Compound; Symmetry; Case; Method; Result
rhombohedral CdMg3SSe3; #160; -; DFT (PBEsol); hole conductivity effective mass (directional harmonic mean) 0.467 m₀
Sb2SSeI2; Pmn21; -; PBE+D3(BJ); effective mass of electrons 0.33 m₀
Co3Au3Sn2; R-3m; -; DFT (PBEsol); mean atomic volume 16 Å^3/atom
rhombohedral PbBi2SnO6; #155; at a pressure of 2.5 GPa; DFT (PBEsol); calculated minimum direct band gap 0.718 eV